First-principles data

[r²SCAN+rVV10] monoclinic CsTcO₂F₄ (Cm): calculated band gap = 2.69 eV